Calculated properties

* DyTlSe2 (R-3m): HISS (remark: doubtful: the run may have ended in a false, metastable or unconverged electronic or spin state) net moment 1.24 μB per atom
* Al₂Mn₃PdZr₂ (P3m1, trigonal), ferromagnetic configuration: HSE06 net moment 1.32 μB per atom